DFT results

DD-PBE0 on HSE06 geometries gives the complex formed by Be on the Ga site and O on the As site in GaAs (charge -1, spin 1/2, about Cs symmetry, nucleus: As with 4 Ga at 2.44 to 2.46 Å, 2.46 Å from the atom with the most spin) (remark: this charge is never the stable one; the isotropic part lacks core polarization) a ⁷⁵As isotropic hyperfine coupling constant a_iso of 81.5 MHz and an axial component T of the As-75 hyperfine tensor (A∥ = a_iso + 2T) of 17.7 MHz.